Calculated properties

With binary-encounter-Bethe (BEB) theory on G0W0 levels//ωB97X-D3(BJ), we obtain for gaseous FeBr (name: iron monobromide) (remark: not checked against measurements; a ground state's spin is unsure) a total electron-impact ionization cross section at 10 eV of 0.330 Å², a total electron-impact ionization cross section at 12 eV of 1.10 Å², a total electron-impact ionization cross section at 15 eV of 2.62 Å², a total electron-impact ionization cross section at 20 eV of 4.63 Å², a total electron-impact ionization cross section at 30 eV of 6.91 Å² and a total electron-impact ionization cross section at 50 eV of 8.36 Å². Calculations on the reaction Al(CH3COO)2* + F* + CH3COOH(g) → Al(CH3COO)3* + HF(g) at a top Al atom (originally bonded to 5 F) on α-AlF3(01-12) at its fivefold site (1.92 nm² cell) with ωB97M-V//r²SCAN+rVV10 (remark: not checked against measurements; a state may be metastable) yield a ligand uptake energy (negative = exothermic) of 0.60 eV. Calculations on Ti(CH3CH(CH3)O)4 adsorbed on Si-terminated C54-TiSi2(111) precovered with 4.4 I per nm² (1.82 nm² of surface per periodic cell) with r²SCAN+rVV10//rev-vdW-DF2 (remark: a rough estimate, and no saddle; the path's top lies elsewhere) yield an energy barrier for the molecule to penetrate the adlayer, relative to the gas phase of 0.95 eV. With HSE06, we obtain for the zirconium-oxygen pair (Zr_Al–O_N) in wurtzite aluminum nitride (charge 0, spin 1, about Cs symmetry, nucleus: Al with 3 N at 1.88 to 1.93 Å and 1 O at 1.97 Å, 2.76 Å from the atom with the most spin) (remark: the ground state is unsure; the isotropic part lacks core polarization) a ²⁷Al principal hyperfine constant A_ii (smallest in magnitude) of 18.4 MHz, an intermediate-magnitude principal component of A(²⁷Al) of 23.6 MHz and an aluminum-27 A-tensor principal value with the largest magnitude of 34.8 MHz. With PW6B95-D3(BJ)//ωB97X-D3(BJ), we obtain for the post-reaction complex of the gas-phase protolysis Pt(CH3O)F5 + CH3OH → Pt(CH3O)2F4 + HF (total spin 1) (remark: not checked against measurements; a species has a lower, rearranged form; strong spin-orbit coupling is left out) a H(298 K) − ΣH(free reactants, 298 K) of -152.0 kJ mol⁻¹. With transition-state theory with Eckart tunneling on ωB97M-V//ωB97X-D3(BJ), we obtain for SiI3CH3 + HI → SiI4 + CH4 (gas-phase protonolysis) (remark: this method missed its lab check on rates) a log10(k_∞/k_coll) at 100 °C of -35.2, a log10(k_∞/k_coll) at 200 °C of -28.7, a log10(k_∞/k_coll) at 300 °C of -24.4 and a log10(k_∞/k_coll) at 400 °C of -21.4. With ωB97M-V/SMD//B3LYP-D4, we obtain for the aqueous cleavage of the Si-O bond of Si(OH)2F-OSi(OH)3 (a cluster model of SiO2) by HF (4 further explicit waters, etchant at 1 mol/L, associative path) (remark: this method missed its lab check; the change with temperature is unreliable) a free energy of activation ΔG_act (80 °C, max. rise from reactants or any prior minimum) of 52.1 kJ mol⁻¹ and a log10 of the Eyring rate constant per bond (s⁻¹) at 80 °C and 1 M etchant of 5.2. Calculations on the band of the C-H stretch of CH3 bonded to C (one mode per cell) at the reacting site after the step Pt(MeCp)Me3 → Pt(MeCp)Me2* + Me* on bare Mo(110) (1.1 nm² cell) with PBEsol (remark: not checked against measurements; other bonds also changed, which the equation doesn't show; the product may have lower forms) yield an infrared intensity per cell for polarization perpendicular to the surface of 1.4 km/mol. With HSE06, we obtain for a Si dangling bond (backed by two Si and one O) with added O near the interface of HfO2/SiO2 on Si(001) (0.6 Å into the Si from interface 1, the upper (001) face of Si against SiO2) (remark: one site in one model; the site was built around H, so may be tight; a lower structure may be missing; the passivant also bonds to other atoms; the defect moves or rebonds away from this site; not checked against measurements) an energy of passivation with O2 molecules as the source or sink of atoms (E_F midway between the Si VBM and CBM, negative if exothermic) of -3.83 eV and a passivation reaction energy (negative if exothermic) from H2O, releasing H2, Fermi level at mid-gap of Si of -1.22 eV. Calculations on an O atom (bonded to 2 In and 1 Ga; 2.55 Å from the defect) at an O vacancy holding two H (charge 0; as two H on metals; the missing O was bonded to 2 In and 1 Ga; nearest metals Ga at 1.7 Å, In at 2.2 Å, In at 2.2 Å, In at 3.6 Å and Ga at 3.7 Å) in a-In-Ga-O (cation ratio In:Ga = 1:1) with LAK on r²SCAN geometries (remark: such values missed their lab check; a learned potential made the glass) yield a C_Q (e²qQ/h) of ¹⁷O of 5.43 MHz. With TASK on r²SCAN geometries, we obtain for 3C-SiC (space group F-43m) doped with 1.5×10²¹ cm⁻³ S occupying 3.12% of the C sites (periodic dopants in charge state q = 0, undoped lattice parameters from r2SCAN, w/o SOC) (remark: not checked against measurements) an E_F − E_CBM of the pure host at equal electron concentration with a homogeneous compensating background charge of 1.041 eV. Calculations on the gas-phase ion-pair formation e⁻ + ZrCl2(NMe2)2 → ZrCl2(NMe2)⁻ + NMe2⁺ (rearranged) + e⁻ with PBE0-D3(BJ)//ωB97X-D3(BJ) (remark: not checked against measurements) yield a thermochemical threshold E_th(0 K) of 8.90 eV. With LAK on r²SCAN geometries, we obtain for an H atom (of a hydroxyl; nearest O at 0.969 and 2.44 Å; its O has Zn at 2.05 Å (which has 4 O), Zn at 2.10 Å (5 O), In at 2.30 Å (6 O)) at interstitial H (charge +1; as a hydroxyl; nearest metals Zn at 2.4 Å, Zn at 2.5 Å, Zn at 2.6 Å, Zn at 2.7 Å and In at 2.7 Å) in a-In-Zn-O (cation ratio In:Zn = 1:2) (remark: such values missed their lab check, which had only other elements; a learned potential made the glass) a quadrupolar coupling C_Q(²H) of 0.296 MHz and an asymmetry parameter η of the electric field gradient tensor of 0.02. With HSE06, we obtain for the vacancy-gallium pair (V_In–Ga_In) in bixbyite indium oxide (6-fold O-coordinated In site (mean distance 2.19 Å) and 6-fold O-coordinated In site (mean distance 2.19 Å), total magnetic moment 1 μB for q = -2 and 0 μB for q = -3, metastable configuration for q = -3) (remark: one charge is never the lowest (negative U)) a transition level ε(-2/-3) measured from the VBM of 2.14 eV and a transition level ε(-2/-3) measured down from the CBM of 0.47 eV. With PBEsol on rescaled r²SCAN geometries, we obtain for (111) cleavage through a layer of substitutional Hf on Rh sites in Rh (rhodium) (space group Fm-3m, no. 225) (Γ_Hf = 4.0 nm⁻² (1 per 4 primitive 2D cells), cell charge q = 0, cleaved between atomic planes spaced by 2.19 Å) (remark: the same calculation in r2SCAN missed its lab check; may be of another magnetic state) a change in relaxed ideal work of fracture per Hf atom (energy at the new surface minus that in the bulk, negative if embrittling) of -0.05 eV and a relative change in relaxed work of separation with respect to the pure crystal of -0.7 %. Calculations on the reaction OH(surface) + 1/2 F2(g) → F(surface) + 1/2 O2(g) + 1/2 H2(g) on rearranged form of hydroxylated tetragonal SrTiO3(001), SrO-ended, with OH that bridge two Sr and lattice OH, after replacing 3.3 OH per nm² by F (1.21 nm² cell) with rev-vdW-DF2//r²SCAN+rVV10 (remark: not checked against measurements) yield a mean ΔE_rxn from zero up to this coverage of -1.02 eV. With PBEsol on HSE06 geometries, we obtain for the silicon-lithium pair (Si_Ga–Li_Ga) in wurtzite gallium nitride (space group P63mc, no. 186) (charge 0, spin 1/2, about Cs symmetry, nucleus: Ga with 4 N at 1.93 to 1.95 Å, 1.94 Å from the atom with the most spin) (remark: the isotropic part lacks core polarization) a ⁶⁹Ga isotropic hyperfine coupling of -67.7 MHz and a ⁶⁹Ga anisotropic hyperfine parameter b (A∥ = a + 2b) of -1.73 MHz. With LAK on r²SCAN geometries, we obtain for a Ga atom (bonded to 4 O; 3.11 Å from the defect) at an O vacancy holding one H (charge -1; as H on metal; the missing O was bonded to 4 Zn; nearest metals Zn at 1.8 Å, Zn at 1.8 Å, Zn at 2.0 Å, Zn at 2.2 Å and Ga at 3.1 Å) in a-Ga-Zn-O (cation ratio Ga:Zn = 1:2) (remark: such values missed their lab check; a learned potential made the glass; it may ionize in a larger cell; metals trap two of the electrons, and in HSE06 such forms are almost never as stable as charge +1) a nuclear quadrupole coupling constant C_Q of ⁷¹Ga of 10.9 MHz. With HSE06 ΔSCF on r²SCAN geometries, we obtain for the hafnium-germanium pair (Hf_Zr–Ge_Zr) in baddeleyite (zirconia) (charge 0, atom: Hf with 7 O at 2.04 to 2.24 Å, part of the defect) (remark: such values missed their lab check, which had only other elements; the frozen core may make Hf's shifts 10 to 20% too large) a Hf 4f core-level shift with respect to Hf_Zr in the 0 charge state of -0.04 eV. With LDA, we obtain for anatase-phase TiO2 in which 2 In and 1 W replace Ti atoms in a cell of 16 formula units (most favorable arrangement found, no external stress) (remark: the same calculation in r2SCAN+rVV10 missed its lab check; the rutile cell can't hold a distortion that may lower it; these methods wrongly put other TiO2 phases below rutile) an E_rel (rutile reference) of 3.0 meV per formula unit. Calculations on a suspended (0001)-oriented film, 0.79 nm in thickness, of Co (cobalt) (space group P63/mmc, no. 194) (4-atomic-layer slab, ordered F adsorption on the top side at a coverage of 9.6 × 10¹⁴ atoms/cm², conduction along [1-100] at 300 K) with RPBE on rescaled PBEsol geometries (remark: not checked against measurements; a lower magnetic state may have been missed) yield a ballistic-limit G/W (chemical potential shift Δμ = -0.2 eV) of 9.92 G₀/nm, a ballistic-limit G/W (chemical potential shift Δμ = -0.1 eV) of 9.73 G₀/nm, a ballistic-limit G/W (chemical potential shift Δμ = +0.1 eV) of 11.0 G₀/nm and a ballistic-limit G/W (chemical potential shift Δμ = +0.2 eV) of 11.5 G₀/nm. Calculations on titanium-site osmium (Os_Ti) in rutile titanium dioxide (space group P42/mnm, no. 136) (N↑ − N↓ equivalent to 3 μB at q = +1 and 2 μB at q = 0) with r²SCAN (remark: depends on the cell's size; from an extrapolated curve; such values missed their lab check) yield a reorganisation energy λ for q = 0, starting at the q = +1 equilibrium geometry of 0.69 eV and a Huang-Rhys parameter for charge state 0, from the relaxed geometry of charge state +1 of 16. Calculations on the vacancy-lanthanum pair (V_O–La_Hf) in ordered Hf0.5Zr0.5O2 (space group Pc, no. 7) (polar orthorhombic phase, Hf and Zr in alternate (001) planes, charge +2, spin 1/2, on the O site with 2 Hf and 1 Zr at a mean 2.11 Å, about C1 symmetry, nucleus: Hf with 7 O at 2.09 to 2.20 Å, 2.14 Å from the atom with the most spin) with PBEsol on HSE06 geometries (remark: the defect's images may have set the spin's place) yield a Voronoi spin population of the atom of -0.007 electrons. With rev-vdW-DF2, we obtain for Ir(cyclo[CCHCHCHCH])(CO)2* on the Ir(100) surface (remark: an adsorbate's ring lies on the surface, and has nearly left its metal) a net adsorbate charge (Bader partitioning of the electron density) of -0.30 e, a work function change upon adsorption at one adsorbate per 1.86 nm² of -0.34 eV and a wavenumber of the stiffest harmonic adsorbate mode of 3114 cm-1. With HSE06 on r²SCAN geometries, we obtain for sulfur replacing silicon at the Frank partial dislocation bordering an inserted extra plane in Si (silicon) (space group Fd-3m, no. 227) (Burgers vector 1/3⟨111⟩, line along ⟨110⟩, fault plane (111), core structure: 5/7 ring, with every atom fourfold, one defect per 15.4 Å of line) (remark: the same calculation in r2SCAN missed its lab check) a binding energy to the dislocation (positive = attractive) at a Fermi level 0.19 eV above the VBM of 1.19 eV and a binding energy to the dislocation (positive = attractive) at a Fermi level 0.8 eV above the VBM of 1.80 eV. With LAK on r²SCAN geometries, we obtain for an O atom (bonded to 3 Ga; 2.37 Å from the defect) at an O vacancy with one H 2.3 Å away (charge -1; as H on metal; the missing O was bonded to 2 Ga and 1 Zn; the metals nearest to the vacant site are Zn at 1.2 Å, Ga at 1.7 Å, Ga at 2.5 Å, Ga at 3.0 Å and Ga at 3.1 Å) in amorphous Ga-Zn oxide (Ga:Zn = 2:1) (remark: such values missed their lab check; a learned potential made the glass; metals trap two of the electrons) a C_Q (e²qQ/h) of ¹⁷O of 5.72 MHz. With HISS + transition-state theory with a kT/h prefactor, we obtain for a germanium dangling bond back-bonded to three germanium atoms near the interface of GeO2 with Ge(001) (0.9 Å into the Ge from interface 1, total charge 0, reaction: Ge-F + H2O → Ge-OH + HF) (remark: one path at one site in one model; an end point may not be fully relaxed; HSE06 and r2SCAN have different tops; not checked against measurements) a log₁₀ of the forward reaction rate (s⁻¹) including zero-point energy at 125 °C of 4.2, a log₁₀ of the forward reaction rate (s⁻¹) including zero-point energy at 400 °C of 8.0, a log10 of the ZPE-corrected reverse rate constant in s⁻¹ at 125 °C of 5.2 and a log10 of the ZPE-corrected reverse rate constant in s⁻¹ at 400 °C of 8.6. Calculations on interstitial O in amorphous InGaZnO4 (cooled at 3 K/ps) (at a site where it rests at charge 0 as a peroxide ion, with O bonded to Zn at 2.08 Å, Ga at 2.20 Å, Zn at 2.21 Å, and O bonded to Ga at 1.93 Å, In at 2.20 Å, Fermi level at the conduction band minimum, against ½O2) with DD-PBE0 (remark: a learned potential made the glass; not checked against measurements, and a related check on crystals missed; one site in one model; includes a lasting rearrangement of the glass) yield a formation energy of the defect in the -2 charge state of -2.18 eV. With rev-vdW-DF2//r²SCAN+rVV10, we obtain for pyridine adsorbed on 4H-SiC(000-1), with one H on each top C atom (molecular adsorbate, areal density 1.02 nm⁻²) (remark: not checked against measurements) an adsorption energy E_ads (negative = exothermic) of -0.38 eV. Calculations on Ge–H bond oxidation in GeH2(GeH3)-H (germanium cluster model) by aqueous H2SO5 (3 extra explicit H2O, preassociated etchant at 1 mol/L, concerted oxidation) with LC-ωPBE-D3(BJ)/SMD//B3LYP-D4 (remark: this method missed its lab check; B3LYP-D4 and ωB97M-V disagree, so the saddle may be misplaced; ωB97M-V's barriers for Ge and SiGe are far above those from measured etch rates) yield a free energy of activation ΔG_act (25 °C, max. rise from reactants or any prior minimum) of 138.6 kJ mol⁻¹ and a log10 of the per-bond transition state theory rate in s⁻¹ at 25 °C with 1 M preformed etchant complex of -11.5. With r²SCAN, we obtain for a single interstitial Zr atom in a-HfO2 (charge state 0, ground-state site in each structural model, averaged over models) (remark: not checked against measurements; a learned potential made the glass; charge or spin leaves the guest in some cells; the glass settled further in some cells) a solution energy relative to bulk Zr of 1.05 eV and an E_sol vs. isolated Zr atom of -4.62 eV. With rev-vdW-DF2, we obtain for AlH2(Me-amd) adsorbed on Al-terminated Ni2Al3(10-11) (Me-amd: N,N'-dimethylacetamidinate) a ΔE_ZPE upon adsorption of 0.03 eV, a work function change upon adsorption at one adsorbate per 1.21 nm² of -0.14 eV and a wavenumber of the stiffest harmonic adsorbate mode of 3012 cm-1.